{"compound": "α-cristobalite SiO2(101) with 4.9 single silanols per nm²", "system": "C atom (in C6H16NSi; bonded to 2 H, N and C; one of 2 alike) of the adsorbed product of the step O-H* + SiMe3(NEt2) → O-SiMe2(NEt2)* + CH4, coverage 0.61 per nm²", "method": "HSE06 ΔSCF on r2SCAN+rVV10 geometries", "remark": "not checked against measurements; the product may have lower forms", "core-level C 1s binding-energy shift (relative to C bonded to 2 H, N and C in gaseous SiMe3(NEt2)) [eV]": 0.02}